{"compound": "gaseous NbPhCl4⁺", "system": "doublet, cation of: tetrachloro(phenyl)niobium", "method": "ωB97X-D3(BJ)", "minimum Hirshfeld spin population on any Cl atom": 0.00, "highest Hirshfeld spin population among the chlorine atoms": 0.18}